DFT results

r²SCAN+rVV10 predicts that the (22-1) surface of Ba4As2Te (Cc) has a surface energy of 0.66 J/m2.
r2SCAN predicts that the (20-1) facet of Ca7Mg16PtF48 (Cm, #8) has a surface energy of 0.52 J/m2.
r²SCAN+rVV10 gives the (010) facet of Si4O5(PO4)2 (P1, #1) a surface energy of 0.50 J/m2.
r2SCAN gives the (110) surface of Si16C15N (Cm) (remark: may be polar) a surface energy of 2.56 J/m2.
r2SCAN predicts that the (11-20) facet of Li4BiNb3O12 (R3, #146) has a surface energy of 1.08 J/m2.
r2SCAN gives the (211) facet of B2 HfRu a surface energy of 2.72 J/m2.
r2SCAN predicts that the (101) surface of Al3F11 (I41/amd) (remark: may be polar) has a surface energy of 1.00 J/m2.
r²SCAN+rVV10 gives the (001) facet of Hg13Te12 (P-42m, #111) a surface energy of 0.14 J/m2.
r2SCAN predicts that the (210) facet of magnesium orthovanadate (Mg3V2O8) (P4_332, #212) has a surface energy of 1.18 J/m2.
r²SCAN+rVV10 gives the (011) facet of NiIn8Se6 (Pnnm, #58) (spin polarization neglected) a surface energy of 0.52 J/m2.
r2SCAN predicts that the (100) facet of aluminium arsenide (AlAs) (P4_2/mnm, #136) has a surface energy of 0.59 J/m2.
r²SCAN+rVV10 predicts that the (213) facet of TaIr2AlSb2 (I-42d, #122) has a surface energy of 1.89 J/m2.
r2SCAN predicts that the (170) facet of CaCoSi2 (Cmcm, #63) (spin polarization neglected) has a surface energy of 1.18 J/m2.
r2SCAN predicts that the (210) facet of TiPdSi (Pnma, #62) has a surface energy of 1.85 J/m2.
r²SCAN+rVV10 predicts that the (0001) facet of beta-gallium(II) selenide (P6_3/mmc, #194) has a surface energy of 0.13 J/m2.
r²SCAN+U predicts that the (10-10) facet of disodium chromate (Na2CrO4) (R-3, #148) (spin polarization neglected) (remark: perhaps lowered by a distortion) has a surface energy of 0.34 J/m2.
r2SCAN predicts that the (110) facet of CaInN (P4/nmm, #129) has a surface energy of 0.48 J/m2.
r2SCAN gives the (11-1) facet of ZrNbGaGe3 (C2, #5) a surface energy of 1.41 J/m2.
r²SCAN+rVV10 predicts that the (110) facet of monoclinic barium carbonate has a surface energy of 0.47 J/m2.
r2SCAN gives the (100) facet of Lu5Co4Ge10 (P4/mbm, #127) (spin polarization neglected) a surface energy of 1.50 J/m2.
r2SCAN predicts that the (001) facet of disodium molybdate (Na2MoO4) (Pnma, #62) has a surface energy of 0.41 J/m2.
r²SCAN+rVV10 predicts that the (221) facet of TlMoO3 (Pm-3m, #221) has a surface energy of 0.93 J/m2.
r2SCAN gives the (0001) facet of LuAl23B48 (P6/mmm, #191) a surface energy of 1.06 J/m2.
r²SCAN+rVV10 predicts that the (21-30) facet of KXe34F (P-6m2, #187) has a surface energy of 0.06 J/m2.
r²SCAN+D4 gives the (001) facet of LaBiSe3 (P2_1/m, #11) a surface energy of 0.38 J/m2.
r²SCAN+rVV10 predicts that the (001) facet of Ba3SnS (Pnma, #62) has a surface energy of 0.55 J/m2.
r²SCAN+rVV10 predicts that the (105) facet of CuAl3PN5 (P-42_1m, #113) has a surface energy of 2.71 J/m2.
r2SCAN gives the (111) facet of Dy3Rh4Ge13 (Pm-3n, #223) a surface energy of 1.14 J/m2.
r²SCAN+rVV10 gives the (102) facet of chalcopyrite silver aluminum disulfide a surface energy of 0.75 J/m2.
r2SCAN predicts that the (103) surface of V3Tc2 (I4/mmm) has a surface energy of 3.40 J/m2.
r2SCAN predicts that the (201) facet of Au4Zn (C2/m, #12) has a surface energy of 0.95 J/m2.
r2SCAN predicts that the (10-13) facet of Mo2GaN (P6_3/mmc, #194) has a surface energy of 1.57 J/m2.